Computed values

The nitrogen-copper pair (N_O–Cu_i) in corundum (Al2O3) (charge +1, spin 1/2, about C1 symmetry, nucleus: N with 4 Al at 1.88 to 2.00 Å and 1 Cu at 1.90 Å, part of the defect, 1.9 Å from the atom with the most spin) was studied in HSE, where its local p-channel spin population (PAW-sphere projection) equals 0.114 electrons.
Within HSE, zirconium-site silver (Ag_Zr) in m-ZrO2 (charge -2, spin 1/2, about C1 symmetry, nucleus: O with 2 Zr at 1.99 to 2.08 Å and 1 Ag at 2.07 Å, 2.07 Å from the atom with the most spin) is found to have a local p-channel spin population (PAW-sphere projection) of 0.110 electrons.
Within HSE, the aluminum-scandium pair (Al_Hf–Sc_Hf) in m-HfO2 (charge -1, spin 1/2, about C1 symmetry, nucleus: O with 3 Hf at 2.10 to 2.14 Å and 1 O at 2.16 Å, 2.16 Å from the atom with the most spin) (remark: this charge is never the stable one) is found to have a local p-channel spin population (PAW-sphere projection) of 0.307 electrons.